Computed values

r2SCAN meta-GGA gives the (010) surface of SnWO4 (Pnna) a CO adsorption energy with the functional used in this calculation of -0.09 eV, a H₂O adsorption energy with the functional used in this calculation of -0.56 eV and a ΔEad(CO) − ΔEad(H₂O) (XC functional of this calculation) of 0.47 eV.
r2SCAN meta-GGA gives orthorhombic barium hexafluorohafnate (BaHfF₆) (Cmme) a CO adsorption energy with the functional used in this calculation of -0.239 eV and a CO bond length after adsorption of 1.123 Å.
r2SCAN meta-GGA predicts that the (100) surface of RbHfF5 (Cmce) has a CO adsorption energy with the functional used in this calculation of -0.15 eV.
r2SCAN+rVV10 gives the (110) surface of orthorhombic MgNa₂Br₄ (Pbam) a CO adsorption energy with the functional used in this calculation of -0.35 eV.
r2SCAN meta-GGA predicts that the (100) surface of monoclinic SnNaF₅ (C2/c) has a CO adsorption energy with the functional used in this calculation of -0.242 eV and a CO bond length after adsorption of 1.122 Å.
r2SCAN+rVV10 gives the (001) surface of TlSn2Br5 (I4/mcm) a CO adsorption energy with the functional used in this calculation of -0.17 eV.
r2SCAN+rVV10 gives the (010) surface of CsHgBr3 (C2/c) a CO adsorption energy with the functional used in this calculation of -0.244 eV.
r2SCAN+rVV10 predicts that the (101̄) surface of monoclinic GdK₃Br₆ (C2) has a CO adsorption energy with the functional used in this calculation of -0.55 eV and a CO bond length after adsorption of 1.123 Å.